With CHGNet 0.3.0+D3(BJ) (machine-learned potential), we obtain for 24R-ZnS (ε = +2% along [0001], all other strain components zero) a strain energy per atom of 3.214 meV/atom and a tension-positive uniaxial stress of 2.430 GPa.
With optB86b-vdW, we obtain for yttrium scandium indium nitride (YScIn₂N₄) (Pmm2, No. 25) (+1.6% axial strain in the [100] direction) a strain energy per atom of 2.927 meV/atom and a tension-positive uniaxial stress of 4.655 GPa.
With rigid-ion Morse (force field), we obtain for barium strontium titanium oxide (BaSrTi₂O₆) (Cm, No. 8) (+1% (001) biaxial strain) (remark: doubtful) a strain energy per atom of 1.782 meV/atom and an average in-plane stress (σ_xx + σ_yy)/2 (tensile > 0) of 2.231 GPa.
With PET-OMat-S (machine-learned potential), we obtain for MgCd3Zn2S6 (P3m1) (+1.5% uniaxial strain along [1-100]) a strain energy per atom of 0.974 meV/atom and a tension-positive uniaxial stress of 0.877 GPa.